r2SCAN gives TaW2MoSi8 (tantalum tungsten molybdenum silicide) in P2/m a mean Ta-site bond distance (CN = 10) of 2.636 Å.